First-principles data

Compound; Symmetry; Theory; Remark; Piezoelectric stress coefficient (e31) [C/m²]; Piezoelectric stress coefficient (e32) [C/m²]; Piezoelectric stress coefficient (e33) [C/m²]; Piezoelectric stress coefficient (e35) [C/m²]
Sr2Ti6O11N2; Cm; r²SCAN; signs depend on the cell's orientation; 0.13; 0.30; 0.17; -0.59
Mn1 Se3 Zn2; Cc; r2SCAN and PBEsol+U; signs depend on the cell's orientation; -0.02; -0.03; 0.04; 0.01